Calculated properties

## BaSrNiWO<sub>6</sub> in F-43m, under uniaxial strain of +1.6% in the [001] direction, other dimensions fixed
PBEsol+U results
net moment: 0.2 μB/atom

## Mn<sub>2</sub>SeTe in P-4m2, constrained to the Zn<sub>2</sub>SeTe lattice
HSE03 results
net moment: 2.5 μB/atom

## LaYCo<sub>4</sub>Au<sub>4</sub>As<sub>4</sub> in Pm
PW91 results
net moment: 0.1 μB/atom

## MnFeC<sub>2</sub>O<sub>6</sub> in R-3
DFT (PBE) results
net moment: 0.9 μB/atom

## L10 NiFe in P4/mmm, at 3 GPa
WC results
net moment: 1.5 μB/atom
experiment: Fe0.5Ni0.5 (alloy, Fm-3m) at ambient pressure: saturation moment per atom 1.56 μB (single crystal, 300 K, disordered, volume magnetization)

## GdYTe2 in P-6m2, -1.2% biaxial strain in the (11-20) plane
DFT (PBEsol) results
net moment: 2.1 μB/atom

## manganese trichloride (MnCl<sub>3</sub>), two-dimensional structure
DFT (LDA) results
net moment: 0.2 μB/atom

## Mn<sub>3</sub>Co<sub>2</sub>Ni<sub>7</sub> in P2/m
DFT (PBEsol) results
net moment: 1.1 μB/atom